DFT results

| crystal | symmetry | functional | result | lab value |
|---|---|---|---|---|
| TlBiSnS4 | Pmma | r2SCAN | density 5.30 g/cm³; energy above competing phases 26 meV/atom; cohesive energy 3.22 eV/atom | - |
| Ba3Fe2O7 | Cmce | HSE06 | density 6.24 g/cm³ | - |
| Ni3PtZn4 | I4/mmm, no. 139 | r2SCAN | density 10.70 g/cm³; cohesive energy 3.54 eV/atom; states at Fermi level 0.276 per eV per atom | - |
| erbium(III) chloride | C2/m, no. 12 | optB86b-vdW | density 3.91 g/cm³; energy above competing phases 17 meV/atom | density = 3.77 g/cm³ |
| caesium lithium sulphate | F-43m, no. 216 | r2SCAN | density 3.29 g/cm³; energy above competing phases 10 meV/atom; cohesive energy 4.42 eV/atom | - |
| Mn4GeS8 | F222, no. 22 | r2SCAN | density 3.47 g/cm³; energy above competing phases 67 meV/atom; cohesive energy 3.84 eV/atom | - |
| SrMn7O12 | Im-3 | r2SCAN | density 5.45 g/cm³; energy above competing phases -18 meV/atom; cohesive energy 5.15 eV/atom; states at Fermi level 0.13 per eV per atom | - |
| Lu6VSb2 | P-62m | r2SCAN | density 9.54 g/cm³; cohesive energy 4.53 eV/atom; states at Fermi level 0.425 per eV per atom | - |
| Hf3Ta2Ir3 | P6_3/mcm, no. 193 | PBEsol | density 17.20 g/cm³; states at Fermi level 0.86 per eV per atom | - |
| TmAgSn2Te4 | Cmmm, no. 65 | r2SCAN | density 6.99 g/cm³; energy above competing phases 41 meV/atom | - |
| Cs2RbCl3 | P-3m1, no. 164 | r²SCAN+rVV10 | density 3.23 g/cm³; energy above competing phases 30 meV/atom; cohesive energy 3.34 eV/atom | - |
| rhombohedral gadolinium chromium borate | - | r2SCAN | density 4.67 g/cm³; energy above competing phases 7 meV/atom; cohesive energy 6.38 eV/atom | - |
| CsNa2 | I4_1/amd, no. 141 | r2SCAN | density 1.49 g/cm³; energy above competing phases 60 meV/atom; cohesive energy 0.89 eV/atom; states at Fermi level 0.64 per eV per atom | - |
| Cs2HgPtF6 | I4/mmm, no. 139 | r²SCAN+rVV10 | density 6.61 g/cm³; energy above competing phases 105 meV/atom; cohesive energy 3.49 eV/atom | - |
| LiGaSiO4 | C2221 | r2SCAN | density 3.37 g/cm³; energy above competing phases 30 meV/atom; cohesive energy 5.49 eV/atom | - |
| KLiZn2P2 | P-3m1, no. 164 | r2SCAN | density 3.36 g/cm³; energy above competing phases 43 meV/atom; cohesive energy 2.61 eV/atom | - |
| CsSnAsSe3 | R3m | r²SCAN+rVV10 | density 4.68 g/cm³; energy above competing phases 115 meV/atom; cohesive energy 3.15 eV/atom | - |
| tungsten oxide tetrafluoride | I4, no. 79 | r²SCAN+U+rVV10 | density 5.80 g/cm³; energy above competing phases -18 meV/atom | WOF4 (monoclinic, C2/m): density = 5.07 g/cm³ (298 K) |
| Sr2Sb2O2S3 | P2/c | r2SCAN | density 4.51 g/cm³; energy above competing phases 2 meV/atom; cohesive energy 4.29 eV/atom | - |
| K2NiBr6 | P6_3mc, no. 186 | r²SCAN+rVV10 | density 4.06 g/cm³; energy above competing phases 61 meV/atom; cohesive energy 2.81 eV/atom | - |
| KInO2 | R-3m | r2SCAN | density 5.33 g/cm³; energy above competing phases -117 meV/atom; cohesive energy 4.05 eV/atom | - |
| ThNi4Be5Si4 | I4/mcm | r2SCAN | density 6.41 g/cm³; cohesive energy 4.95 eV/atom; states at Fermi level 0.268 per eV per atom | - |
| Mn2SeS | P4/nmm, no. 129 | r2SCAN | density 4.01 g/cm³; energy above competing phases 66 meV/atom; cohesive energy 3.95 eV/atom | - |
| KNa2BiF6 | Pmn21 | r2SCAN | density 4.94 g/cm³; energy above competing phases 42 meV/atom; cohesive energy 3.87 eV/atom | - |